Computed values

formula & theory & remark & result \\
\hline
YNiSb(110)/t-ZrO2(100) & r2SCAN+rVV10 & - & work per unit area to separate the interface into two free surfaces 1.46 J/m²; shortest nearest-neighbor distance across the interface 1.94 Å; interface dipole 0.74 eV \\
TaB2(0001)/4H SiC(0001)A & r2SCAN+rVV10 & this method failed a lab check: work of separation & work per unit area to separate the interface into two free surfaces 5.48 J/m² \\
KNdS2(10-14)/polar orthorhombic ZrO2(110) & r2SCAN+rVV10 & - & work per unit area to separate the interface into two free surfaces 0.94 J/m²; shortest nearest-neighbor distance across the interface 2.25 Å; interface dipole 0.41 eV \\
cubic BN(110)/La2Zr2O7(110) & r2SCAN+rVV10 & - & work per unit area to separate the interface into two free surfaces 1.03 J/m²; shortest nearest-neighbor distance across the interface 1.46 Å; interface dipole 1.90 eV \\
RuAl(110)/V3Sn(110) & r2SCAN+rVV10 & - & work per unit area to separate the interface into two free surfaces 5.08 J/m²; shortest nearest-neighbor distance across the interface 2.48 Å; contact potential difference 1.07 eV \\
Ag(001) on top of rutile-type RuO2(110) & r2SCAN+rVV10 & - & reversible work per unit area to separate the interface into two free surfaces 1.50 J/m²; work of adhesion (capped at twice the metal surface energy) 1.50 J/m²; Young contact angle θY 81 degrees; interface distance d_int 1.63 Å \\
Fm-3m ScSb(100) on P6/mmm ThIr5(10-10) & r2SCAN+rVV10 & - & work per unit area to separate the interface into two free surfaces 2.34 J/m²; shortest nearest-neighbor distance across the interface 2.45 Å; contact potential difference -1.40 eV \\
ZrH2(101)/HfSe2(0001) & r2SCAN+rVV10 & this method failed a lab check: work of separation & work per unit area to separate the interface into two free surfaces 0.67 J/m² \\
A15 W(110)/AgAlTe2(110) & r2SCAN+rVV10 & this method failed a lab check: work of separation & work per unit area to separate the interface into two free surfaces 2.33 J/m² \\
LiGa(110)/CaTiO3(100) & r2SCAN+rVV10 & this method failed a lab check: work of separation & work per unit area to separate the interface into two free surfaces 1.06 J/m² \\
hexagonal C(0001)/NaInS2(10-14) & r2SCAN+rVV10 & this method failed a lab check: work of separation & work per unit area to separate the interface into two free surfaces 0.30 J/m² \\
Pnma GdScO3(100) on Fm-3m CeO2(110) & r2SCAN+rVV10 & - & work per unit area to separate the interface into two free surfaces 1.55 J/m²; shortest nearest-neighbor distance across the interface 2.19 Å; interface dipole 0.43 eV \\
ScNbO4(110)/GdGaO3(100) & r2SCAN+rVV10 & - & work per unit area to separate the interface into two free surfaces 1.98 J/m²; shortest nearest-neighbor distance across the interface 1.95 Å; interface dipole 0.29 eV \\
Y2MoO6(010)/TaON(100) & r2SCAN+rVV10 & - & work per unit area to separate the interface into two free surfaces 2.49 J/m²; shortest nearest-neighbor distance across the interface 1.90 Å; interface dipole -0.64 eV \\
P42/mnm RuO2(110) on Fm-3m ZrN(100) & r2SCAN+rVV10 & - & work per unit area to separate the interface into two free surfaces 3.91 J/m²; shortest nearest-neighbor distance across the interface 2.11 Å; contact potential difference 3.42 eV \\
Cmcm Nb2B3(010) on Fd-3m Lu2Ti2O7(100) & r2SCAN+rVV10 & this method failed a lab check: work of separation & work per unit area to separate the interface into two free surfaces 1.88 J/m² \\
RbDyS2(10-14)/SiO2(100) (I-42d) & r2SCAN+rVV10 & - & work per unit area to separate the interface into two free surfaces 0.61 J/m²; shortest nearest-neighbor distance across the interface 2.13 Å; interface dipole -2.10 eV \\
Ru(0001) on top of Ca-terminated orthorhombic perovskite-type CaSnO3(010) & r2SCAN+rVV10 & this method failed a lab check: a work of adhesion's change between two substrates & reversible work per unit area to separate the interface into two free surfaces 1.21 J/m²; work of adhesion (capped at twice the metal surface energy) 1.21 J/m²; Young contact angle θY 129 degrees \\
Sn(100) on top of Zr-terminated orthorhombic perovskite-type SrZrO3(101) & r2SCAN+rVV10 & this method failed a lab check: a work of adhesion's change between two substrates & reversible work per unit area to separate the interface into two free surfaces 0.62 J/m²; work of adhesion (capped at twice the metal surface energy) 0.62 J/m²; Young contact angle θY 87 degrees \\
Sc2S3(001)/Ge2Sb2Te5(0001) & r2SCAN+rVV10 & - & work per unit area to separate the interface into two free surfaces 0.39 J/m²; shortest nearest-neighbor distance across the interface 3.21 Å; interface dipole 0.35 eV \\
P-3m1 BaMg2P2(0001) on P-1 Bi4O7(010) & r2SCAN+rVV10 & - & work per unit area to separate the interface into two free surfaces 2.48 J/m²; shortest nearest-neighbor distance across the interface 1.93 Å; interface dipole 0.97 eV \\
Ba(110) on top of ζ-Fe2N-type W2C(101) & r2SCAN+rVV10 & - & reversible work per unit area to separate the interface into two free surfaces 2.28 J/m²; work of adhesion (capped at twice the metal surface energy) 0.80 J/m²; Young contact angle θY 0 degrees; interface distance d_int 2.28 Å \\
tetragonal YSi2(001)/ScNiBi(100) & r2SCAN+rVV10 & this method failed a lab check: work of separation & work per unit area to separate the interface into two free surfaces 2.14 J/m² \\
Ir(111) on top of antifluorite-type Li2O(110) & r2SCAN+rVV10 & this method failed a lab check: a work of adhesion's change between two substrates & reversible work per unit area to separate the interface into two free surfaces 1.15 J/m²; work of adhesion (capped at twice the metal surface energy) 1.15 J/m²; Young contact angle θY 127 degrees \\